DFT results

isolated nickel adatom on a two-layer pseudomorphic nickel film on the (100) surface of copper | transition-state theory on r²SCAN+rVV10 with PBEsol's prefactor (remark: not checked against measurements; the added element's arrangement is assumed; the prefactor is assumed, and may be tenfold off) | rate per path of exchange with a surface atom (25 °C): 0.0068 s⁻¹ | rate per path of exchange with a surface atom (100 °C): 6.1 s⁻¹ | rate per path of exchange with a surface atom (250 °C): 14000 s⁻¹ | rate per path of exchange with a surface atom (400 °C): 1.1e+06 s⁻¹
OSiO(ads) → SiO(ads) + O(ads) on NiAl(110) with mixed Al/Ni termination | optB88-vdW//rev-vdW-DF2 (remark: not checked against measurements) | reaction energy (each species adsorbed separately): 0.69 eV
amorphous InGaZnO4, H atom (neighbours Zn at 1.61 Å (which has 4 O), In at 1.98 Å (4 O); nearest O at 2.42 and 2.44 Å) with the most spin in its sphere at interstitial H (charge 0; as H on metal; nearest metals Zn at 1.6 Å, In at 2.0 Å, Zn at 2.5 Å, Zn at 2.7 Å and Ga at 3.0 Å) | LAK on r²SCAN geometries (remark: a learned potential made the glass; the structure isn't a minimum in HSE06; this form is never the stable one in HSE06) | net s spin on the atom (in its PAW sphere): 0.120 electrons
the gas-phase ligand exchange GaF3 + BH3 → GaHF2 + BH2F | transition-state theory with Eckart tunneling on CCSD(T)//ωB97X-D3(BJ) (remark: not checked against measurements; in ωB97M-V at 300 °C it's limited by collisions, so only an upper bound; overstated, as the saddle lies below the reactants; its basis overbinds saddles with such heavy atoms, so the barrier is probably too low) | log10 of the rate constant in cm³ molecule⁻¹ s⁻¹ (100 °C, high-pressure limit): -9.2 | log10 of the rate constant in cm³ molecule⁻¹ s⁻¹ (200 °C, high-pressure limit): -9.2 | log10 of the rate constant in cm³ molecule⁻¹ s⁻¹ (300 °C, high-pressure limit): -9.1 | log10 of the rate constant in cm³ molecule⁻¹ s⁻¹ (400 °C, high-pressure limit): -9.1
adsorbate-free Rh (111) facet, Co atom (in C2CoNO3; bonded to N and 2 C, and to 3 Rh of the surface) of reacted Co(CO)3(NO) (split into C2CoNO3 (on Rh) and CO (on Rh)), coverage 1.01 per nm² | RPBE ΔSCF on r²SCAN+rVV10 geometries (remark: its lab check passed, but had no case like this; its calibration, in a metal, may not carry over; other products may be lower; less sure for a transition metal in a compound) | core-level Co 2p3/2 binding energy (from the Fermi level, calibrated to one measured line): 779.08 eV
bare (110) face of molybdenum, reaction ZnEt2 → ZnC2H5* + C2H5* (ZnEt2 = diethylzinc), 1.12 nm² cell | rev-vdW-DF2//r²SCAN+rVV10 (remark: not checked against measurements) | reaction energy (from the separated reactants to the adsorbed products): -2.43 eV
gaseous Ir(CO)2, name: dicarbonyliridium | r²SCAN-D4//ωB97X-D3(BJ) (remark: not checked against measurements) | vertical ionization energy: 8.56 eV | adiabatic electron affinity: 2.26 eV | anion vertical detachment energy: 2.67 eV
loss of one F atom from adsorbed SiF₂I₂ to the surface, forming SiFI₂* and F*, on Si-terminated Mo₃Si(110) | optB88-vdW//rev-vdW-DF2 (remark: the same calculation in rev-vdW-DF2 missed its lab check) | activation barrier from the adsorbed reactant: 1.25 eV | energy of the transition state relative to the gas-phase reactant: -0.48 eV
aqueous-phase [VO₂F₂]−, tetrahedral, singlet | B3LYP-D4/C-PCM with no outer waters | zero-point energy: 27.0 kJ/mol | coordination number of V: 4
am-HfO₂ with a surface OH concentration of 6.7 per nm², surface Hf atom (bonded to 6 O, and to F of the adsorbate; 1.4 Å below the adsorbate-free surface's top heavy atom) beside intact adsorbed hexafluoroacetylacetone (enol), coverage 0.84 per nm² | r²SCAN on r²SCAN+rVV10 geometries (remark: one small patch, and a learned potential made the glass; at best metastable, as a reacted form is lower; a bond of the surface opens) | Bader charge of Hf (ground state): 2.66 e | Bader charge of Hf (with the core hole, counting its charge): 2.82 e
AlH(NH₃)(g) dissociating to AlH(g) and NH₃(g) | ωB97M-V//ωB97X-D3(BJ) (remark: not checked against measurements) | bond dissociation energy at 0 K: 0.48 eV
glassy Nb₂O₅, reaction Nb-O + H2O → Nb-OH + H-O of one molecule with one Nb-O bond, at one 1.88 Å bond picked for a low transition state, with the attacked Nb bonded to 5 O, and the leaving O to 2 Nb at an angle of 99° to the bond, in the product | r²SCAN+rVV10 (remark: a learned potential made the glass; other bonds change too; the molecule splits at another bond first; the attacked bond doesn't fully break) | Bader charge of the attacked Nb: 2.77 e | Bader charge of the leaving O: -1.23 e | Bader charge of the molecule's O: -1.23 e | Bader charge of the transferred H: 0.66 e